| Crystal | Symmetry | Functional | Result |
|---|---|---|---|
| monoclinic RbLiWBr6 | C2/c | HSE06 | theoretical min. direct gap 1.27 eV |
| HfTi2Si | Cmcm | r2SCAN | absorptive part of the interband relative permittivity at 0.5 eV 42; absorptive part of the interband relative permittivity at 0.75 eV 31; absorptive part of the interband relative permittivity at 1 eV 29; absorptive part of the interband relative permittivity at 1.25 eV 29; absorptive part of the interband relative permittivity at 1.5 eV 32; absorptive part of the interband relative permittivity at 2 eV 18 |
| C4H9Cl3Sn | P21/m | r2SCAN | r2SCAN Eg w/o SOC 3.75 eV |
| rhombohedral CsYBe2F8 | R32 | r2SCAN | EFG Vzz (Be) -0.40 ×10²¹ V/m²; asymmetry parameter of the electric field gradient at Be 0.00; absolute value of the nuclear quadrupole coupling constant of beryllium 0.510 MHz; position of the highest-frequency peak in the beryllium NQR spectrum 0.255 MHz |
| LiYO2 | Pnma | r2SCAN | nearest-neighbour Li–O distance 1.90 Å; nearest-neighbour Y–O distance 2.20 Å |
| monoclinic Cu6ZnGa2 | C2/m | r2SCAN | EFG Vzz (Zn) -1.15 ×10²¹ V/m²; asymmetry parameter of the electric field gradient at Zn 0.58; absolute value of the nuclear quadrupole coupling constant of zinc 3.39 MHz; position of the highest-frequency peak in the zinc NQR spectrum 0.963 MHz; EFG Vzz (Ga) -0.23 ×10²¹ V/m²; asymmetry parameter of the electric field gradient at Ga 0.08 |
| cubic V6PdAl | Pm-3 | r2SCAN | electronic DOS at the Fermi energy 1.02 per eV per atom |
| trigonal RaBi2O6 | P-31m | r2SCAN | nearest-neighbour Bi–O distance 2.12 Å; nearest-neighbour Ra–O distance 2.81 Å |
| cubic ErTl | Pm-3m | r2SCAN | Bader partial charge averaged over Er sites 1.39 e; Bader partial charge averaged over Tl sites -1.39 e |
| monoclinic ZrTe2S6 | C2/m | r2SCAN+rVV10 | in-plane electron effective mass 0.37 m_0; electron DOS mass mde 1.7 m_0; Nc at 300 K 5.7e+19 cm^-3; energy separation between the two lowest conduction bands 0.07 eV; hole effective mass mp* 0.50 m_0; in-plane hole effective mass m*h,∥ 0.34 m_0 |
| triclinic Ti5Mo | P-1 | r2SCAN | electronic DOS at the Fermi energy 1.10 per eV per atom |
| monoclinic Rb2TlLaCl6 | P21/c | r2SCAN+rVV10 | theoretical SOC-corrected minimum direct gap 4.32 eV |